DFT results

* monoclinic Ca₄NS (space group P2/m): r2SCAN+rVV10 electric field gradient Vzz at N -0.24 ×10²¹ V/m², EFG asymmetry (N) 0.24, magnitude of the N quadrupole coupling constant 0.119 MHz, highest ν_NQR(N) 0.096 MHz, electric field gradient Vzz at S 1.45 ×10²¹ V/m², EFG asymmetry (S) 0.71
* Fr3Pb4F12 (space group Im-3m): r²SCAN formation energy per atom -2.59 eV atom⁻¹